DFT results

Y$_4$SiSeS$_2$ (P2/m, no. 10), Zr atom occupying an Y lattice site (Zr$_{\mathrm{Y}}$) (next to 3 S, 1 Se and 2 Si), 1 in 16 by DFT-PBEsol -> substitution energy E$_{sub}$ 1.00 eV